Simulation summary

iridium manganese nitride (Ir$_{3}$MnN) [Pm-3m] by DFT (PBE) (remark: not the ground state) → DOS near E$_{F}$ (about ±0.2 eV) 0.853 states/eV per atom, spin polarization near E$_{F}$ -6.47 %, maximum local spin moment 4.103 μB
thorium bismuth nitride (Th$_{2}$BiN$_{2}$) [I4/mmm], at p = 1 GPa by SCAN → DOS near E$_{F}$ (about ±0.2 eV) 0.166 states/eV per atom
B2 AlRu, lattice parameters set to RuGa values by DFT (PBEsol) → DOS near E$_{F}$ (about ±0.2 eV) 0.851 states/eV per atom, average electron speed at the Fermi level 5.245 10⁵ m/s
Ruddlesden–Popper O$_{10}$Sr$_{4}$V$_{3}$, under biaxial strain of -1% in the (001) plane by DFT (PBE) → DOS near E$_{F}$ (about ±0.4 eV) 0.312 states/eV per atom, spin polarization near E$_{F}$ 23.57 %, maximum local spin moment 0.462 μB, total energy per atom referenced to zero strain 1.992 meV atom⁻¹, mean in-plane normal stress in the tension-positive convention -2.913 GPa
ZrAgZnC2 [I-4m2], at 6 GPa by DFT (PBE) → lattice constant a 3.985 Å, c 11.38 Å, crystal density 5.301 g/cm³, avg. NN distance r$_{NN}$ 2.084 Å, shortest bond length from Zn to its first coordination sphere 2.149 Å, longest center-to-vertex distance in the Zn coordination polyhedron 2.149 Å
Ti3MoCN3 [Amm2], -3% isotropic strain within the (001) plane by DFT (PBEsol) → DOS near E$_{F}$ (about ±0.2 eV) 0.306 states/eV per atom, total energy per atom referenced to zero strain 43.24 meV atom⁻¹, mean in-plane normal stress in the tension-positive convention -25.28 GPa
tungsten titanium oxide (WTi$_{3}$O$_{8}$) [C2/m], biaxially strained by +2% in the (001) plane, cell otherwise fixed by DFT-LDA → magnetic moment per atom 0.00 μB/atom
Mo3ReS4Se4 [P3m1] by PBE+D3(BJ) → formation enthalpy -0.70 eV atom⁻¹
intermetallic AuCu$_{2}$Sn [P-6m2] by r2SCAN meta-GGA (remark: doubtful: it includes the strain energy of another functional's geometry) → formation enthalpy 0.10 eV atom⁻¹
Hf3CoPd2Si3 [P21/m] by DFT (PBE) → maximum local spin moment 0.000 μB
titanium niobium oxide (TiNbO$_{4}$) [I-4m2] by MACE-MPA-0 (machine-learned potential) → formation enthalpy -2.90 eV atom⁻¹
intermetallic Ti$_{2}$FePt$_{3}$ [R-3m] by DFT (PBEsol) (remark: doubtful) → crystal density 13.36 g/cm³, avg. NN distance r$_{NN}$ 2.607 Å, lattice constant a 5.190 Å, c 11.78 Å, average Ti-site bond length (16 nearest neighbors) 3.002 Å